{"formula": "Ba2HgO3", "sg": "#166", "xc": "DFT-r2SCAN", "average Bader charge of Ba [e]": 1.54, "average Bader charge of Hg [e]": 0.77, "average Bader charge of O [e]": -1.28}
{"formula": "Ag3AuF8", "sg": "#21", "xc": "DFT-r2SCAN", "free-carrier plasma frequency [eV]": 1.12, "r.m.s. Fermi speed [×10⁵ m/s]": 1.40, "product of electrical resistivity ρ and carrier mean free path λ [×10⁻¹⁶ Ω m²]": 76.0, "lowest plasma frequency ωp [eV]": 0.43, "largest principal value of ωp [eV]": 1.77, "electrical resistivity times electron mean free path (ρ·λ) for transport along the best axis [×10⁻¹⁶ Ω m²]": 38.7}